β-phase Ga<sub>2</sub>O<sub>3</sub> (C2/m) doped on O sites to H/(H + O) = 1.67 at.% (9.5×10²⁰ H atoms/cm³), periodically repeated neutral dopants, site with 3 Ga neighbors (1 tetrahedrally coordinated), r2SCAN lattice constants of the pristine host, site symmetry m, no SOC by LAK on r2SCAN geometries (remark: the same calculation in HSE06 missed its lab check; another form is close in energy, and other methods may prefer it) => Burstein–Moss shift ΔE<sub>BM</sub> (undoped host, rigid bands, same electron concentration) 1.027 eV, electron optical mass (pristine host, rigid-band model, same carrier concentration) 0.427 m_0, unscreened intraband plasma energy ħω_p of the dopant-free host with the Fermi level rigidly shifted to the same electron density 1.75 eV
Zn-doped GaN (P63mc, 2.78% of Ga sites substituted, 1.2×10²¹ cm⁻³), periodic neutral impurities, r2SCAN lattice of the undoped host, spin-orbit coupling neglected by TASK on r2SCAN geometries (remark: the same calculation in HSE06 missed its lab check) => shift of the absorption edge to higher energy 0.149 eV
bulk GaAs (F-43m) in which 1.56% of the gallium sites are occupied by cadmium (impurity density 3.4×10²⁰ cm⁻³), periodic neutral impurities, r2SCAN lattice of the undoped host, spin-orbit coupling neglected by LAK on r2SCAN geometries (remark: the same calculation in HSE06 missed its lab check) => shift of the absorption edge to higher energy 0.216 eV, hole optical mass 0.440 m_0, ħω_p 1.04 eV
InAs (F-43m) with Be on 3.7% of the In sites (6.6×10²⁰ cm⁻³), periodic array of neutral dopants, at the undoped r2SCAN+rVV10 lattice, no spin-orbit coupling by LAK on r2SCAN geometries (remark: the same calculation in HSE06 missed its lab check) => ΔE<sub>BM</sub> (pristine host, rigid-band model, equal hole density) 0.382 eV, m<sub>opt</sub> (pristine host, rigid-band model, equal hole density) 0.494 m_0, ħω_p (unscreened, undoped host in the RBA, equal hole density) 1.35 eV